DFT results

When a neutral O vacancy in Sc2MoO6 (P321) (O-rich) is calculated with r2SCAN, the formation enthalpy is 4.41 eV.
When Cu2Ta4O11 (C2/c) is calculated with r2SCAN, the formation energy per atom is -2.60 eV atom⁻¹.
When tetragonal MnFeAs (P4/nmm) is calculated with r2SCAN, the formation energy per atom is -0.29 eV atom⁻¹.
When Ba4Al6O13 (R32) is calculated with r2SCAN, the formation energy per atom is -3.28 eV atom⁻¹.
We ran r2SCAN on Al2VO4 (P4122) and found that its net magnetic moment μ is 0.00 μ_B/atom.
When Mg2ZnO3 (C2/m) is calculated with HSE06, the calculated minimum direct energy gap is 5.36 eV.
We ran PBE0 on Li31MnO8SeCl15 (P4mm) and found that its calculated E_g is 5.10 eV.
We ran r2SCAN on Ti4Hg2InC3 (R3m) and found that its density is 8.43 g/cm^3, its atomisation energy per atom is 5.17 eV atom⁻¹ and its density of states at the Fermi energy is 0.353 per eV per atom.